With r²SCAN on HSE06 geometries, we obtain for a nitrogen vacancy in wurtzite GaN (charge 0, spin 1/2, about Cs symmetry, nucleus: Ga with 4 N at 1.94 to 1.96 Å, 6.05 Å from the atom with the most spin, mean of 2 alike) a ⁶⁹Ga quadrupolar coupling constant CQ of 3.16 MHz and a spin-up minus spin-down electron count in the atom's Voronoi cell of 0.005 electrons.
Calculations on Li on Zn's site next to Si on Ga's site in InGaZnO4 (space group P2/m) (Ga and Zn ordered in rows, charge +1, spin 1/2, about C1 symmetry, nucleus: Ga with 5 O at 1.87 to 2.08 Å, 1.92 Å from the atom with the most spin) with DFT-HSE06 yield a ⁶⁹Ga quadrupolar coupling constant CQ of 13.7 MHz, a nuclear quadrupole coupling asymmetry η of 0.58, a spin-up minus spin-down electron count in the atom's Voronoi cell of -0.011 electrons, an integrated s spin density inside the atomic PAW sphere of -0.005 electrons and a spin-up minus spin-down p occupation in the atom's PAW sphere of -0.010 electrons.
With DD-PBE0 on HSE06 geometries, we obtain for the nitrogen-carbon pair (N_O–C_O) in monoclinic Ga2O3 (charge 0, spin 1/2, on the O site with 3 Ga at a mean 1.87 Å and the O site with 3 Ga at a mean 1.87 Å, about Cs symmetry, nucleus: Ga with 3 O at 1.83 to 1.84 Å and 1 N at 1.97 Å, 2.75 Å from the atom with the most spin, mean of 2 alike) (remark: this charge is never the stable one) a ⁶⁹Ga quadrupolar coupling constant CQ of -19.1 MHz and a spin-up minus spin-down electron count in the atom's Voronoi cell of 0.024 electrons.
With PBEsol on HSE06 geometries, we obtain for gallium incorporated on the silicon sublattice in α-quartz SiO2 (space group P3221) (charge +1, spin 1, about C1 symmetry, nucleus: Ga with 4 O at 1.74 to 1.93 Å, part of the defect, 1.89 Å from the atom with the most spin) (remark: HSE06, which gave the structure, may spread the hole too far) a ⁶⁹Ga quadrupolar coupling constant CQ of -44.7 MHz and a spin-up minus spin-down electron count in the atom's Voronoi cell of -0.009 electrons.